Calculations on corundum-type Ti2O3 (R-3c) with MACE-MPA-0 (machine-learned potential) yield an enthalpy of formation of -3.03 eV atom⁻¹. As measured, it has a formation enthalpy of -1521 kJ/mol, or -3.153 eV/atom (trigonal, 298 K). With SevenNet-l3i5 (machine-learned potential), we obtain for NaNb4O5F (P4/mmm) an enthalpy of formation of -2.21 eV atom⁻¹. Calculations on the lithium bismuth niobium oxide Li2BiNbO6 (P4/m) with PBEsol yield an enthalpy of formation of -1.82 eV atom⁻¹. With rev-vdW-DF2, we obtain for the chromium platinum selenide CrPtSe4 (P-3m1) an enthalpy of formation of -0.40 eV atom⁻¹. With PBE, we obtain for YGe2SbTe5 (P3m1) (remark: doubtful: it includes the strain energy of another functional's geometry) an enthalpy of formation of -0.46 eV atom⁻¹. Calculations on Mo2SeTe3 (P3m1) with optB88-vdW yield an enthalpy of formation of -0.30 eV atom⁻¹. Calculations on the cadmium mercury chloride CdHgCl4 (C2/m) with BLYP+D3 yield an enthalpy of formation of -1.27 eV atom⁻¹. Calculations on the barium vanadium chromium oxide BaVCrO4 (Pmmn) with PBE+U yield an enthalpy of formation of -2.68 eV atom⁻¹. Calculations on Bi4Se3Te3 (P2/m) with PET-OMAD-S+D3(BJ) (machine-learned potential) yield an enthalpy of formation of -0.30 eV atom⁻¹. Calculations on the Ta-V-W compound TaV2W3 (Cmmm) with PBE (remark: doubtful: it includes the strain energy of another functional's geometry) yield an enthalpy of formation of -0.01 eV atom⁻¹. Calculations on ZrTeO5 (Amm2) with TPSS (remark: doubtful: it includes the strain energy of another functional's geometry) yield an enthalpy of formation of -1.83 eV atom⁻¹. With rev-vdW-DF2, we obtain for BAl2N2As (I-4m2) an enthalpy of formation of -0.48 eV atom⁻¹.